We ran PBEsol+SOC on NbTaP₂ (space group P6̄m2, hexagonal) (+2.25% biaxial strain in the (0001) plane, other dimensions held) and found that its mean Fermi speed is 3.246 10⁵ m/s.
We ran DFT-PBE on Bi₂GaTl (space group P4/mmm, tetragonal) (+1.6% uniaxial strain along [100], other dimensions held) (remark: doubtful) and found that its mean Fermi speed is 6.037 10⁵ m/s.
We ran PBE+SOC on TiZrN₂ (space group P6̄m2, hexagonal) (remark: doubtful) and found that its mean Fermi speed is 4.249 10⁵ m/s.
We ran DFT-PBE on hcp magnesium metal (at 8 GPa) (remark: doubtful) and found that its mean Fermi speed is 8.951 10⁵ m/s.
We ran DFT-r2SCAN on CoPdOS (space group R3m, rhombohedral) and found that its mean Fermi speed is 4.058 10⁵ m/s.
We ran WC+SOC on 4H-gold (space group P6₃/mmc, hexagonal) (remark: doubtful) and found that its mean Fermi speed is 12.26 10⁵ m/s.
When NbN (space group Fm-3m) (at 7.5 GPa) is calculated with optB88-vdW, the mean Fermi speed is 8.601 10⁵ m/s.
We ran BLYP on Nb2CuAl (space group Pmmm) (remark: doubtful) and found that its mean Fermi speed is 3.444 10⁵ m/s.
We ran AM05 on AuCu3-type Bi₃La (remark: doubtful) and found that its mean Fermi speed is 8.149 10⁵ m/s.
When ZrTe (space group P-6m2) (+1.5% biaxial strain in the (0001) plane) is calculated with DFT (LDA), the mean Fermi speed is 3.022 10⁵ m/s, the elastic strain energy is 4.238 meV per atom and the ⟨σ∥⟩ (tension positive) is 1.908 GPa.
When NiCu3 (space group Pmm2) is calculated with RPBE (remark: doubtful), the mean Fermi speed is 4.456 10⁵ m/s.
When InBSb₂ (space group P4̄m2, tetragonal) (+3% uniaxial strain along [001]) is calculated with DFT-PBEsol, the mean Fermi speed is 4.848 10⁵ m/s, the elastic strain energy is 4.984 meV per atom and the tension-positive uniaxial stress is 2.040 GPa.
When HfSnGe₂ (space group P4̄m2, tetragonal) is calculated with DFT-PBEsol, the mean Fermi speed is 3.410 10⁵ m/s.
We ran DFT (LDA) on NiAs-type TiTe (space group P63/mmc) (remark: doubtful) and found that its mean Fermi speed is 2.095 10⁵ m/s.
When Rh₂Co (space group Fm3̄m, cubic) is calculated with DFT-PBEsol, the mean Fermi speed is 2.197 10⁵ m/s, the spin polarization around the Fermi energy is 5.45 % and the largest local magnetic moment (spin contribution) is 1.873 μB.
When tantalum mononitride (space group P6₃/mmc, hexagonal) is calculated with optB88-vdW (remark: doubtful), the mean Fermi speed is 4.723 10⁵ m/s.
We ran DFT-PBEsol on titanium(II) sulfide (space group P6̄m2, hexagonal) and found that its mean Fermi speed is 2.222 10⁵ m/s.
We ran RPBE+SOC on BiCd₂ (space group P6/mmm, hexagonal) (on the lattice of In2Bi) and found that its mean Fermi speed is 6.488 10⁵ m/s.
We ran r2SCAN+rVV10 on W₂Ni (space group Fm3̄m, cubic) (remark: doubtful) and found that its mean Fermi speed is 3.708 10⁵ m/s.
We ran DFT-PBEsol on L12 NiFe₃ (space group Pm3̄m, cubic) (-3.6% biaxial strain in the (111) plane) (remark: doubtful) and found that its mean Fermi speed is 2.428 10⁵ m/s and its elastic strain energy is 42.29 meV per atom.
When NiPd (space group P-6m2) is calculated with DFT-r2SCAN (remark: doubtful), the mean Fermi speed is 2.385 10⁵ m/s.
When zirconium mononitride (space group P6₃/mmc, hexagonal) (+1% uniaxial strain along [0001]) is calculated with DFT (LDA) (remark: doubtful), the mean Fermi speed is 4.725 10⁵ m/s.
When CrB-type YGe is calculated with DFT-PBEsol (remark: doubtful), the mean Fermi speed is 4.656 10⁵ m/s.
We ran DFT-PBEsol on SnPdAgAu (space group P3m1, trigonal) (on the lattice of AuCuPdSn) (remark: doubtful) and found that its mean Fermi speed is 7.646 10⁵ m/s.